Calculated properties

compound  space group  system  method  strain energy E_s [meV per atom]  average of the two in-plane principal stresses (tension taken as positive) [GPa]
rock salt InAs  No. 225  (001) in-plane biaxial strain of -2%  PET-OMat-S (machine-learned potential)  8.895  -3.095